Computed values

HSE06 predicts that TlBi(IO3)4 (#18) has a calculated E_gap of 3.06 eV. r²SCAN predicts that Y2CO (I41/amd) has a calculated E_gap of 0.00 eV.